* V5S8 (space group C2/m), Hf substituting for V (site 1 of 3), 1 in 10: r2SCAN+D3(BJ) (remark: doubtful: it includes the strain energy of another functional's geometry) ΔE_sub -1.95 eV
* tetragonal HfZr4Zn3 (space group P4/mmm, no. 123), substitutional titanium on the zirconium site (next to 4 Hf, 4 Zn and 4 Zr), 1 out of 16: PET-OMAD-S (machine-learned potential) ΔE_sub 0.14 eV